Calculations on SnSi3 [R3m] (-3% uniaxial strain along [0001]) with CHGNet 0.3.0 (machine-learned potential) yield a wavenumber of the lowest-lying optical phonon at the Brillouin zone centre (negative if imaginary) of 67.84 cm-1. With PET-MAD-S 1.6 (machine-learned potential), we obtain for monoclinic InAl₂GaAs₃Sb [Cm] (Cm order with 54% unlike pairs) a V/N of 26 Å3/atom.